Relaxed structures from a DFT study of P on Ga's site at the Ga core of the 30° Shockley partial in GaAs (F-43m)

They can include metastable forms and reference structures, such as a clean host or a free molecule. Learned potentials proposed many of the starting structures, and made any amorphous part.

The defect in the dipole's cell (As288Ga287P), relaxed in r2SCAN:
576
Lattice="21.4436 -19.6645 0.9696 20.3312 19.6645 -0.8532 0 0 16.0337" pbc="T T T"
As 12.493 9.409 -0.357
Ga 28.726 10.222 -0.293
As 17.195 6.133 -0.182
As 24.152 6.119 -0.163
Ga 26.458 6.934 -0.213
As 19.489 9.395 -0.158
As 26.428 9.387 -0.22
Ga 14.829 10.216 -0.227
Ga 21.808 10.206 -0.167
As 14.855 12.677 -0.201
Ga 17.261 3.682 -0.118
Ga 19.516 6.942 -0.15
As 21.806 12.662 -0.115
Ga 17.186 13.489 -0.125
Ga 24.115 13.478 -0.148
As 24.138 15.932 -0.074
Ga 22.026 0.397 0.044
As 17.252 15.945 -0.042
Ga 19.583 16.779 -0.013
As 12.969 -0.456 0.142
Ga 15.215 0.414 0.053
Ga 26.863 -2.863 0.235
Ga 12.988 -2.917 0.288
As 29.293 -6.936 0.402
As 31.642 -3.585 0.395
Ga 10.731 -6.306 0.469
Ga 31.622 -6.066 0.497
As 10.758 -3.896 0.476
As 8.393 -7.008 0.595
Ga 6.101 -2.9 0.721
Ga 33.998 -2.806 0.863
As 6.14 -0.426 0.861
Ga 3.902 0.444 0.969
As 41.225 -0.422 1.104
Ga 38.935 0.413 1.163
As 4.22 2.886 1.206
As 34.163 -0.365 1.28
Ga 6.58 3.688 1.268
As 6.635 6.146 1.37
Ga 34.489 3.747 1.505
As 34.527 6.189 1.534
Ga 8.98 6.931 1.558
Ga 11.323 10.255 1.618
As 11.427 2.81 1.684
As 32.19 2.994 1.672
As 13.689 6.132 1.722
Ga 29.913 6.993 1.665
As 29.905 9.432 1.68
As 9.583 -0.622 1.765
Ga 13.743 3.676 1.798
Ga 27.683 3.673 1.843
As 27.627 6.13 1.78
Ga 16.018 6.947 1.807
Ga 22.996 6.931 1.844
As 16.002 9.403 1.79
As 22.966 9.385 1.827
Ga 18.329 10.213 1.847
Ga 25.275 10.199 1.796
As 25.265 12.651 1.835
As 25.388 2.842 1.896
As 18.433 2.856 1.91
Ga 20.747 3.669 1.919
As 20.682 6.122 1.861
As 18.341 12.669 1.881
Ga 20.662 13.485 1.903
As 23.22 -0.422 2.046
As 30.043 -0.409 1.952
Ga 25.523 0.392 2.001
As 20.711 15.942 1.983
Ga 23.026 16.775 1.961
As 16.277 -0.415 2.114
Ga 11.766 0.397 2.076
Ga 18.576 0.408 2.069
As 18.73 -16.787 2.209
Ga 21.041 -15.954 2.178
As 21.043 -3.686 2.19
Ga 16.41 -2.868 2.217
Ga 23.355 -2.873 2.191
As 21.105 -13.5 2.252
Ga 16.498 -12.668 2.311
Ga 23.425 -12.683 2.262
As 16.503 -10.219 2.334
As 23.448 -10.227 2.29
Ga 18.811 -9.405 2.291
Ga 25.772 -9.413 2.334
As 18.789 -6.953 2.274
As 25.767 -6.957 2.307
Ga 21.101 -6.139 2.257
As 14.117 -3.704 2.307
As 28.052 -3.68 2.284
Ga 30.373 -2.822 2.321
Ga 14.157 -6.158 2.351
Ga 28.092 -6.136 2.379
Ga 9.557 -3.01 2.408
Ga 32.17 0.654 2.375
As 30.445 -10.257 2.484
Ga 11.886 -9.442 2.459
As 11.863 -6.999 2.494
As 32.793 -6.933 2.537
Ga 7.236 -6.202 2.615
As 7.252 -3.757 2.67
Ga 7.494 0.415 2.748
Ga 35.135 -6.148 2.761
As 35.19 -3.691 2.845
Ga 37.546 -2.889 2.941
As 2.833 -0.424 2.978
Ga 0.549 0.423 3.039
As 37.791 -0.436 3.149
Ga 35.508 0.367 3.245
As 7.795 2.828 3.26
As 35.617 2.856 3.459
Ga 10.168 3.588 3.609
As 10.162 6.073 3.595
Ga 33.38 6.989 3.558
As 12.489 9.407 3.649
Ga 31.084 3.846 3.687
As 31.051 6.26 3.675
Ga 12.491 6.932 3.7
Ga 28.757 10.221 3.703
As 14.927 2.855 3.846
As 28.842 2.859 3.837
As 17.19 6.125 3.827
As 24.172 6.099 3.831
Ga 26.471 6.942 3.79
As 26.459 9.394 3.775
Ga 14.82 10.22 3.779
Ga 21.818 10.201 3.837
As 14.847 12.683 3.81
As 21.919 2.85 3.932
Ga 24.228 3.65 3.893
Ga 17.254 3.671 3.895
Ga 19.513 6.936 3.858
As 19.496 9.391 3.853
As 21.821 12.659 3.895
Ga 17.18 13.488 3.887
Ga 24.133 13.487 3.858
As 24.182 15.946 3.932
Ga 22.061 0.4 4.041
Ga 28.914 0.378 3.977
As 17.234 15.944 3.978
Ga 19.562 16.779 3.998
As 19.766 -0.42 4.063
As 26.628 -0.425 4.054
Ga 15.057 0.41 4.088
As 22.184 -16.78 4.175
Ga 17.578 -15.963 4.231
Ga 24.513 -15.95 4.186
As 17.577 -3.69 4.217
As 24.531 -3.693 4.22
Ga 19.879 -2.87 4.185
As 12.733 -0.435 4.199
As 17.639 -13.504 4.298
As 24.584 -13.496 4.27
Ga 19.949 -12.682 4.265
Ga 26.915 -12.683 4.333
As 19.965 -10.226 4.292
Ga 22.281 -9.41 4.29
As 15.328 -6.964 4.34
As 22.265 -6.956 4.271
Ga 17.631 -6.142 4.279
Ga 24.586 -6.145 4.295
Ga 12.941 -2.884 4.299
Ga 26.849 -2.868 4.253
As 13.052 -10.241 4.435
As 26.949 -10.222 4.352
Ga 15.35 -9.412 4.35
As 29.298 -6.933 4.409
As 31.66 -3.583 4.4
Ga 29.284 -9.406 4.461
Ga 10.672 -6.142 4.486
Ga 31.629 -6.066 4.502
As 10.639 -3.662 4.5
As 8.386 -6.994 4.603
Ga 6.171 -2.901 4.723
As 6.417 -0.437 4.819
Ga 34.04 -2.844 4.856
Ga 4.091 0.418 4.939
Ga 32.256 0.649 4.859
As 41.153 -0.42 5.131
Ga 38.865 0.417 5.204
As 4.249 2.875 5.203
As 34.38 -0.431 5.275
Ga 6.596 3.68 5.261
As 6.646 6.141 5.366
Ga 34.511 3.752 5.483
As 34.535 6.193 5.542
As 32.229 2.975 5.635
Ga 8.986 6.932 5.559
Ga 11.326 10.257 5.626
As 11.384 2.786 5.714
As 13.676 6.114 5.735
Ga 29.906 7.004 5.706
As 29.894 9.441 5.709
Ga 13.721 3.65 5.815
Ga 27.672 3.679 5.824
As 27.62 6.136 5.792
Ga 16.008 6.935 5.815
Ga 23.011 6.896 5.832
As 23.032 9.331 5.769
As 15.992 9.394 5.792
Ga 18.319 10.207 5.848
Ga 25.306 10.191 5.788
As 25.256 12.642 5.849
As 30.243 -0.352 5.946
As 25.377 2.849 5.914
As 18.439 2.855 5.916
Ga 20.75 3.668 5.925
As 20.685 6.122 5.867
As 18.343 12.663 5.888
Ga 20.661 13.487 5.902
Ga 18.594 0.407 6.04
Ga 25.484 0.397 6.045
As 20.717 15.944 5.978
Ga 23.034 16.782 5.953
As 16.302 -0.421 6.06
As 23.193 -0.425 6.074
As 18.716 -16.785 6.222
Ga 21.031 -15.954 6.189
As 21.039 -3.687 6.205
Ga 16.411 -2.873 6.21
Ga 23.351 -2.874 6.204
As 21.101 -13.499 6.262
Ga 16.504 -12.666 6.318
Ga 23.42 -12.675 6.272
As 16.504 -10.216 6.347
As 23.449 -10.22 6.298
Ga 18.812 -9.404 6.302
Ga 25.776 -9.406 6.344
As 18.787 -6.952 6.288
As 25.775 -6.948 6.315
Ga 14.162 -6.161 6.346
Ga 21.099 -6.139 6.27
As 14.119 -3.709 6.285
As 28.076 -3.66 6.288
Ga 30.401 -2.785 6.319
Ga 11.625 0.384 6.273
Ga 11.88 -9.445 6.439
As 11.866 -7.003 6.436
Ga 28.104 -6.121 6.385
As 30.45 -10.258 6.491
As 32.79 -6.932 6.548
Ga 7.228 -6.215 6.633
Ga 9.524 -3.009 6.625
As 7.226 -3.774 6.716
Ga 35.129 -6.146 6.779
As 35.175 -3.687 6.881
As 2.872 -0.416 6.915
Ga 7.352 0.44 6.947
Ga 37.526 -2.876 6.961
Ga 0.582 0.424 6.994
As 37.707 -0.417 7.204
As 9.516 -0.615 7.256
Ga 35.411 0.444 7.335
As 7.759 2.858 7.288
As 35.6 2.902 7.48
Ga 10.149 3.606 7.632
As 10.155 6.085 7.606
Ga 33.373 6.993 7.565
Ga 31.087 3.727 7.673
As 31.071 6.179 7.674
Ga 12.488 6.936 7.709
As 12.493 9.409 7.658
Ga 28.729 10.223 7.726
As 28.815 2.883 7.836
As 17.189 6.125 7.834
Ga 26.463 6.931 7.806
As 26.432 9.383 7.798
Ga 14.827 10.216 7.787
P 21.802 10.216 7.84
As 14.854 12.677 7.815
Ga 29.001 0.438 7.911
As 14.942 2.847 7.852
As 21.914 2.849 7.944
Ga 17.255 3.675 7.899
Ga 24.221 3.662 7.915
As 24.156 6.115 7.855
Ga 19.511 6.924 7.868
As 19.422 9.372 7.883
As 21.804 12.741 7.935
Ga 17.183 13.492 7.891
Ga 24.13 13.492 7.871
As 24.144 15.943 7.943
As 26.701 -0.413 8.031
As 17.251 15.946 7.974
Ga 19.582 16.781 8.001
As 19.723 -0.417 8.082
Ga 15.212 0.41 8.07
Ga 22.026 0.396 8.061
As 22.193 -16.781 8.174
Ga 17.578 -15.957 8.247
Ga 24.521 -15.953 8.183
As 17.561 -3.685 8.228
As 24.541 -3.685 8.226
Ga 19.866 -2.868 8.195
As 12.968 -0.459 8.159
As 17.638 -13.5 8.31
As 24.587 -13.498 8.269
Ga 19.949 -12.68 8.275
Ga 26.921 -12.693 8.334
As 19.969 -10.225 8.301
Ga 22.284 -9.408 8.3
As 22.272 -6.953 8.279
Ga 17.619 -6.139 8.29
Ga 24.592 -6.139 8.302
Ga 12.987 -2.92 8.305
Ga 26.862 -2.86 8.253
As 13.031 -10.221 8.445
As 26.95 -10.229 8.358
Ga 15.339 -9.411 8.359
As 15.312 -6.959 8.352
As 29.294 -6.936 8.419
As 31.643 -3.585 8.412
Ga 29.282 -9.41 8.468
Ga 10.731 -6.306 8.486
Ga 31.623 -6.067 8.513
As 10.757 -3.897 8.493
As 8.393 -7.008 8.612
Ga 6.106 -2.889 8.736
Ga 34 -2.807 8.879
As 6.144 -0.417 8.878
Ga 3.903 0.445 8.985
As 41.225 -0.42 9.118
Ga 38.935 0.414 9.179
As 4.22 2.888 9.222
As 34.164 -0.365 9.296
Ga 6.581 3.689 9.285
As 6.636 6.146 9.387
Ga 34.489 3.747 9.521
As 34.527 6.189 9.551
Ga 8.981 6.931 9.575
Ga 11.325 10.255 9.636
As 11.426 2.81 9.701
As 32.191 2.993 9.689
As 13.687 6.131 9.74
Ga 29.911 6.994 9.685
As 29.894 9.434 9.707
As 9.583 -0.621 9.783
Ga 13.742 3.675 9.815
As 27.624 6.132 9.802
Ga 16.015 6.946 9.823
As 15.982 9.403 9.813
Ga 25.278 10.211 9.804
As 18.431 2.854 9.927
As 25.384 2.852 9.923
Ga 20.745 3.664 9.936
Ga 27.681 3.675 9.863
As 20.674 6.119 9.881
Ga 22.985 6.924 9.852
As 22.961 9.387 9.874
Ga 18.299 10.22 9.885
As 18.333 12.675 9.9
As 25.265 12.659 9.855
Ga 20.642 13.518 9.945
As 30.044 -0.41 9.969
Ga 25.521 0.399 10.023
As 20.703 15.967 10.009
Ga 23.025 16.78 9.978
As 16.277 -0.416 10.131
As 23.219 -0.421 10.064
Ga 11.766 0.396 10.092
Ga 18.576 0.407 10.087
As 18.73 -16.787 10.226
Ga 21.041 -15.955 10.194
As 21.043 -3.686 10.207
Ga 16.409 -2.868 10.234
Ga 23.356 -2.872 10.208
As 21.106 -13.501 10.268
Ga 16.498 -12.668 10.328
Ga 23.426 -12.683 10.279
As 23.449 -10.227 10.306
Ga 18.811 -9.405 10.307
Ga 25.773 -9.413 10.35
As 18.789 -6.952 10.291
As 25.767 -6.957 10.323
Ga 21.101 -6.138 10.274
As 14.116 -3.705 10.324
As 28.053 -3.68 10.301
Ga 30.373 -2.822 10.338
As 16.503 -10.218 10.351
Ga 14.156 -6.158 10.369
Ga 28.093 -6.135 10.395
Ga 9.558 -3.01 10.426
Ga 32.171 0.653 10.392
As 30.447 -10.257 10.501
Ga 11.879 -9.442 10.481
As 11.862 -6.999 10.511
As 32.792 -6.933 10.554
Ga 7.239 -6.198 10.632
As 7.252 -3.754 10.686
Ga 35.134 -6.148 10.778
Ga 7.496 0.419 10.765
As 35.19 -3.691 10.862
Ga 37.545 -2.887 10.958
As 2.834 -0.42 10.995
Ga 0.548 0.424 11.056
As 37.792 -0.434 11.166
Ga 35.508 0.367 11.261
As 7.796 2.831 11.278
As 35.617 2.856 11.476
Ga 10.169 3.589 11.627
As 10.162 6.073 11.612
Ga 33.38 6.989 11.575
Ga 31.085 3.845 11.703
As 31.052 6.26 11.692
Ga 12.49 6.932 11.718
As 12.483 9.406 11.672
Ga 28.738 10.222 11.73
As 17.187 6.125 11.844
Ga 26.464 6.947 11.808
As 26.429 9.399 11.803
Ga 14.811 10.221 11.803
As 14.842 12.684 11.829
As 14.926 2.854 11.863
As 21.918 2.852 11.95
As 28.843 2.859 11.855
Ga 17.253 3.67 11.912
Ga 24.221 3.669 11.921
As 24.157 6.126 11.859
Ga 19.508 6.936 11.88
As 19.481 9.392 11.871
Ga 21.789 10.223 11.871
As 21.816 12.677 11.913
Ga 17.173 13.493 11.908
Ga 24.132 13.492 11.879
As 24.181 15.95 11.949
Ga 28.914 0.378 11.994
As 17.231 15.949 11.997
Ga 19.555 16.794 12.024
As 19.767 -0.418 12.081
As 26.628 -0.424 12.071
Ga 15.057 0.41 12.104
Ga 22.062 0.401 12.059
As 22.184 -16.78 12.192
Ga 17.577 -15.961 12.247
Ga 24.512 -15.95 12.203
As 17.578 -3.69 12.234
As 24.531 -3.692 12.236
Ga 19.879 -2.87 12.202
As 12.732 -0.435 12.215
As 17.64 -13.503 12.314
As 24.583 -13.496 12.286
Ga 19.949 -12.682 12.281
Ga 26.915 -12.683 12.35
As 19.966 -10.226 12.308
Ga 22.281 -9.41 12.306
As 22.265 -6.956 12.288
Ga 17.631 -6.142 12.296
Ga 24.586 -6.145 12.312
Ga 12.941 -2.884 12.317
Ga 26.849 -2.868 12.269
As 26.949 -10.222 12.369
Ga 15.35 -9.412 12.367
As 15.328 -6.963 12.357
As 29.298 -6.934 12.426
As 31.66 -3.584 12.417
As 13.051 -10.241 12.452
Ga 29.283 -9.407 12.478
Ga 10.672 -6.142 12.504
Ga 31.629 -6.066 12.519
As 10.638 -3.663 12.518
As 8.385 -6.993 12.62
Ga 6.171 -2.9 12.739
As 6.417 -0.436 12.835
Ga 34.04 -2.844 12.873
Ga 32.257 0.648 12.875
Ga 4.091 0.419 12.958
As 41.151 -0.41 13.154
Ga 38.862 0.421 13.223
As 4.248 2.876 13.221
As 34.381 -0.431 13.292
Ga 6.596 3.679 13.279
As 6.646 6.14 13.384
Ga 34.512 3.752 13.5
As 34.536 6.192 13.558
Ga 8.985 6.931 13.577
Ga 11.321 10.257 13.648
As 11.385 2.786 13.732
As 32.23 2.973 13.651
Ga 29.903 7.004 13.722
As 29.892 9.441 13.725
Ga 13.723 3.651 13.833
Ga 27.671 3.681 13.84
As 13.676 6.114 13.753
As 27.617 6.138 13.807
Ga 16.008 6.937 13.833
As 15.993 9.395 13.812
Ga 25.269 10.196 13.821
As 18.438 2.857 13.933
As 25.376 2.852 13.93
Ga 20.75 3.669 13.943
As 20.682 6.122 13.886
Ga 22.994 6.935 13.865
As 22.959 9.387 13.854
Ga 18.319 10.209 13.873
As 25.258 12.646 13.868
As 18.341 12.666 13.902
Ga 20.66 13.492 13.926
As 30.244 -0.353 13.962
As 20.715 15.948 13.996
Ga 23.032 16.784 13.972
As 16.303 -0.421 14.077
As 23.193 -0.424 14.091
Ga 18.594 0.407 14.058
Ga 25.484 0.398 14.062
As 18.714 -16.782 14.239
Ga 21.031 -15.953 14.206
As 21.04 -3.687 14.222
Ga 16.411 -2.873 14.227
Ga 23.351 -2.874 14.221
As 21.101 -13.498 14.279
Ga 16.505 -12.666 14.334
Ga 23.42 -12.675 14.289
As 23.449 -10.22 14.315
Ga 18.813 -9.404 14.318
As 18.788 -6.952 14.305
As 25.775 -6.948 14.332
Ga 21.099 -6.139 14.287
As 14.12 -3.709 14.302
As 28.076 -3.662 14.304
Ga 30.401 -2.785 14.336
Ga 11.625 0.385 14.289
As 16.506 -10.217 14.362
Ga 25.775 -9.406 14.36
Ga 14.162 -6.162 14.362
Ga 28.104 -6.123 14.401
As 30.446 -10.258 14.51
Ga 11.879 -9.445 14.455
As 11.866 -7.004 14.453
As 32.788 -6.932 14.566
Ga 9.524 -3.009 14.642
Ga 7.229 -6.213 14.65
As 7.225 -3.773 14.733
Ga 35.127 -6.145 14.799
As 35.173 -3.687 14.9
As 2.871 -0.414 14.933
Ga 37.524 -2.876 14.981
Ga 0.582 0.428 15.015
Ga 7.351 0.436 14.965
As 37.706 -0.416 15.222
As 9.516 -0.615 15.273
As 7.758 2.855 15.306
Ga 35.411 0.445 15.352
As 35.6 2.902 15.497
Ga 10.148 3.606 15.649
As 10.154 6.084 15.624
Ga 33.374 6.993 15.581
Ga 31.088 3.725 15.688
As 31.072 6.178 15.688
Ga 12.488 6.936 15.727
As 28.816 2.882 15.85
Ga 29.001 0.437 15.926
As 14.948 2.853 15.869
Ga 24.22 3.666 15.929
As 26.703 -0.417 16.044
As 21.914 2.849 15.96
As 19.724 -0.416 16.098
As 22.193 -16.778 16.192
Ga 24.521 -15.952 16.201
As 17.561 -3.685 16.245
As 24.541 -3.686 16.242
Ga 19.866 -2.867 16.212
Ga 17.578 -15.956 16.265
As 17.638 -13.499 16.327
As 24.587 -13.498 16.286
Ga 19.949 -12.68 16.292
As 19.969 -10.225 16.318
Ga 22.284 -9.408 16.317
As 22.271 -6.954 16.296
Ga 17.619 -6.139 16.307
Ga 24.592 -6.14 16.319
Ga 26.92 -12.693 16.352
As 26.948 -10.229 16.375
Ga 15.342 -9.411 16.375
As 15.313 -6.959 16.368
As 13.035 -10.222 16.458
Ga 29.279 -9.41 16.486
